Computed values

## (0001) face of β-Si3N4 bearing 6.0 NH2 and 6.0 NH per 100 Å², reaction N-H* + Ti(OMe)4 → N-Ti(OMe)3* + MeOH (first ligand exchange), cell area 1.50 nm²
r2SCAN+rVV10 results
slab HOMO energy vs. vacuum before reaction: -4.24 eV
slab LUMO energy relative to vacuum before the reaction step: -0.54 eV
change in outward electric dipole moment per cell on forming the activated complex from the unreacted surface: -0.04 e Å

## α-quartz SiO2(10-10) with 7.6 vicinal silanols per nm², etch step (*O)3SiF + HCl(g) → (*O)2SiClF + *OH (HCl breaking the Si-O back bond), cell area 1.31 nm²
r2SCAN+rVV10 results
slab HOMO energy vs. vacuum before the reaction step: -8.35 eV
lowest unoccupied level of the slab relative to the vacuum level before reaction: -2.05 eV
change Δp in the outward component of the cell's electric dipole moment from the starting surface to the activated complex: -0.33 e Å

## AlN(10-10) surface with one NH2 bonded to each topmost Al atom and one H to each topmost N atom, reaction N-AlMeCl* + H → N-AlCl* + CH4 (ligand's removal by a hydrogen atom; following N-H* + AlMe2Cl → N-AlMeCl* + CH4; the grafted Al is bonded to one N and one NH2 of the surface), cell area 0.93 nm²
r2SCAN+rVV10 results
post-reaction HOMO level of the slab relative to E_vac (any gaseous by-product removed): -3.86 eV
slab LUMO energy relative to vacuum after the reaction step (any gaseous product removed): -2.18 eV
outward dipole of the supercell after the reaction and removal of any gaseous by-product, minus that of the pre-reaction surface: -0.14 e Å

## otherwise Cl-covered Si(001)-2×1, reaction Si3H8(g) → Si3H7* + H* (dissociative adsorption) at the two atoms of one dimer (bare Si and bare Si), 2.36 nm² cell
r2SCAN+rVV10 results
remark: its k-points omit Γ, so the gap may be too wide
slab HOMO energy vs. vacuum before reaction: -6.06 eV
slab LUMO energy relative to vacuum before the reaction step: -4.90 eV